Calculated properties

Crystal, Space group, Method, Remark, Energy of formation [eV/atom]
Hf3WO8, P-4m2, r2SCAN, -, -3.27
zinc silicon nitride, "P-6m2, hexagonal", PET-OMAD-S (machine-learned potential), doubtful: it includes the strain energy of another functional's geometry, 0.36
MoSn3Se8, P-3m1, rVV10, -, -0.26
Mg2NbTe2, "P6_3/mmc, hexagonal", optB88-vdW, doubtful: it includes the strain energy of another functional's geometry, 0.32